Simulation summary

α-cristobalite SiO2(101) with 4.9 single silanols per nm², surface O atom (bonded to 2 Si, and to Mg of the adsorbate; 1.7 Å below the adsorbate-free surface's top heavy atom) beside the adsorbed product of the step Mg-O-H* + HfCl4 → Mg-O-HfCl3* + HCl (earlier: MgCp2 binds at O-H and loses Cp as CpH, then H2O replaces the grafted group's Cp with OH, releasing CpH), coverage 0.61 per nm² by HSE06 ΔSCF on r2SCAN+rVV10 geometries (remark: its lab check passed, but had no case like this; the product may have lower forms) -> O 1s binding energy (referenced to the vacuum level of the adsorbate-free surface, calibrated to one measured line) 538.73 eV, oxygen 1s core-electron binding energy shift (ΔCEBE) from the same level in the substrate 0.78 eV